Simulation summary

r²SCAN run on Be2 Ni1 Pt3 [P4/mmm, no. 123] finished: magnetization M = 0.00 μB/atom
r²SCAN+rVV10 run on Ag1 K1 Li1 S4 Sb1 [P3_1, no. 144] finished: magnetization M = 0.00 μB/atom
r²SCAN run on Cs2 Hf2 O6 Pb1 [P2_1/c, no. 14] finished: magnetization M = 0.00 μB/atom
r²SCAN run on P1 Pt14 Te13 [R3, no. 146] finished: magnetization M = 0.00 μB/atom
r²SCAN0 run on Cd1 Mg7 O32 S7 Te1 [P1, no. 1] finished: magnetization M = 0.00 μB/atom
r²SCAN+U run on B8 O24 V7 [R-3, no. 148] finished: magnetization M = 0.28 μB/atom
r²SCAN run on ReNi2 [Immm] finished: magnetization M = 0.00 μB/atom
r²SCAN+rVV10 run on TiS2 (titanium disulphide) [P6_3/mmc, no. 194] finished: magnetization M = 0.00 μB/atom
r²SCAN+rVV10 run on Hg1 Se18 Sn9 [R3m, no. 160] finished: magnetization M = 0.00 μB/atom
r²SCAN run on La3GdNi4 [P3m1] finished: magnetization M = 0.00 μB/atom
r²SCAN run on B4 C36 Sc15 Zr21 [Cm, no. 8] finished: magnetization M = 0.00 μB/atom
r²SCAN+rVV10 run on Hf2 N5 Re1 [Pnnm, no. 58] finished: magnetization M = 0.00 μB/atom
r²SCAN run on Ba2 K6 Pt15 [R-3m, no. 166] finished: magnetization M = 0.00 μB/atom
r²SCAN run on C11 Cd8 V16 [P2/m, no. 10] finished: magnetization M = 0.00 μB/atom
r²SCAN+rVV10 run on Sc2S3 (discandium trisulfide) [Fddd, no. 70] finished: magnetization M = 0.00 μB/atom
r²SCAN+U run on Cu2NiO4 [C2/c] finished: magnetization M = 0.00 μB/atom
r²SCAN+rVV10 run on Pd2 Sr13 [P-1, no. 2] finished: magnetization M = 0.10 μB/atom
GGA-PBEsol run on BaY3Pt4 [Pmmn] finished: magnetization M = 0.00 μB/atom
r²SCAN+rVV10 run on F16 Ge3 Mo1 O2 Te3 [C2, no. 5] finished: magnetization M = 0.00 μB/atom
r²SCAN run on Fe1 Mn1 Os2 [Ama2, no. 40] finished: magnetization M = 0.03 μB/atom
r²SCAN+rVV10 run on ZnSiO3 [P4/mbm] finished: magnetization M = 0.00 μB/atom
r²SCAN run on Hf2TeO7 [P21/c] finished: magnetization M = 0.00 μB/atom
r²SCAN run on Cu2CdO4 [P2/c] finished: magnetization M = 0.00 μB/atom
r²SCAN run on Hf4 N4 Ta1 [I4/m, no. 87] finished: magnetization M = 0.00 μB/atom
r²SCAN run on B4 C8 Cr1 Ti3 V8 [Amm2, no. 38] finished: magnetization M = 0.00 μB/atom
DFT-LDA run on Cu2Te [C2/m] finished: magnetization M = 0.00 μB/atom
r²SCAN run on Hf3CuC2 [P63/mmc] finished: magnetization M = 0.00 μB/atom
GGA-PBEsol run on ordered Rb0.5Na0.5HoO2 [P-6m2, no. 187] (remark: 4f moments left out) finished: magnetization M = 0.00 μB/atom
r²SCAN run on B1 Mg1 O3 Rb1 [P2_1/c, no. 14] finished: magnetization M = 0.00 μB/atom
r²SCAN+U run on Fe3 Ge2 Mg1 O8 [R-3m, no. 166] finished: magnetization M = 0.00 μB/atom
r²SCAN run on Li2 Na2 O6 Te1 Zn1 [C2/m, no. 12] finished: magnetization M = 0.00 μB/atom
r²SCAN run on C7 Ca2 Ta6 [P-3m1, no. 164] finished: magnetization M = 0.00 μB/atom